crystal, system, theory, remark, ¹⁷O quadrupole coupling constant (C_Q) [MHz], asymmetry parameter of the nuclear quadrupole interaction
non-crystalline InGaZnO4 formed by cooling at 3 kelvin per picosecond, "O atom (of a hydroxyl; neighbours Zn at 1.93 Å (which has 4 O), Zn at 2.04 Å (4 O), In at 2.23 Å (6 O); H at 0.999 Å; 1.0 Å from the defect) at interstitial H (charge -1; as a hydroxyl; nearest metals Ga at 2.3 Å, Zn at 2.5 Å, Zn at 2.6 Å, In at 3.0 Å and Zn at 3.1 Å)", LAK on r2SCAN geometries, "such values missed their lab check; a learned potential made the glass; it may ionize in a larger cell; metals trap two of the electrons, and in HSE06 such forms are almost never as stable as charge +1", -4.66, 0.22